DFT results

Hf2TiN2 (R-3m), +3.38% shear strain between [0001] and [1-100] by hybrid DFT (HSE06) -> energy relative to the unstrained cell 6.344 meV/atom, shear stress 4.517 GPa
ZrOHI (R-3m, rhombohedral), under 2 GPa by HSE06+D3(BJ) -> volume 14.6 Å³/atom
YAgOSe (P4/nmm) by WC -> calculated smallest direct gap 0.940 eV
ordered CsCl0.2I0.8 (Immm, orthorhombic) by hybrid DFT (HSE06) -> formation energy -1.82 eV/atom
ZrSe2Cl2 (P-1, triclinic) by rVV10 (remark: doubtful) -> mean electron effective mass 1.54 m_e
Zr2HfC2N (P-3m1) by MS2 -> volume 12.4 Å³/atom
Ti2Si (P-62m, hexagonal) by OFR2 -> volume 15.5 Å³/atom
TiNbMoGe (P4mm) by MS0 -> formation energy -0.38 eV/atom
tungsten monohydride (WH) (P6_3/mmc, hexagonal), (0001) in-plane biaxial strain of -3% by MACE-MPA-0 (machine-learned potential) -> volume 8.7 Å³/atom
K2InBr5 (C2) by DFT (r2SCAN) -> volume 40.3 Å³/atom
CsRb3K2As2 (P3m1, trigonal), uniaxial strain ε = +2% along [0001] by DFT (LDA) -> density of states within about 0.2 eV of the Fermi level 0.631 states/eV per atom
zinc-blende AlAs (F-43m), +1.5% uniaxial strain along [110] by optB88-vdW -> energy relative to the unstrained cell 1.669 meV/atom, uniaxial stress, positive in tension 1.536 GPa